{"formula": "MoNb₃C₄", "sg": "No. 139", "xc": "DFT-HSE06", "DOS within ~0.2 eV of EF [states/eV per atom]": 0.343, "isotropic shear modulus μ (Hill approximation) [GPa]": 217.2, "Hill-averaged Young's modulus [GPa]": 537.2, "single-crystal elastic constant C11 [GPa]": 690.2, "single-crystal elastic constant C12 [GPa]": 185.8, "single-crystal elastic constant C13 [GPa]": 146.1}
{"formula": "Ga₃InN₂As₂", "sg": "No. 35", "xc": "DFT-HSE06", "DOS within ~0.2 eV of EF [states/eV per atom]": 0.097}